[r2SCAN on HSE06 geometries] α-GaN, manganese–silicon defect pair (MnGa–SiGa), charge 0, spin 5/2, about Cs symmetry, nucleus: Ga with 4 N at 1.91 to 1.96 Å, 3.18 Å from the atom with the most spin (remark: the isotropic part lacks core polarization; in a test radical the isotropic part was over 25% off the all-electron value): isotropic ⁶⁹Ga hyperfine coupling a = 10.2 MHz, axial ⁶⁹Ga hyperfine coupling b (A∥ = a + 2b) = 0.64 MHz